Computed values

Within HSE06, the scandium zirconium nitride Sc$_8$ZrN$_6$ (space group R-3, rhombohedral) (at 1.5 GPa) is found to have a cell volume per atom of 14.0 Å³ per atom.